Simulation summary

Compound  Space group  Functional  Bulk modulus [GPa]
Mo2NbTa  P2/m  MACE-MPA-0 (machine-learned potential)  253
NbVIr6  Fm-3m  DFT (PBEsol)  351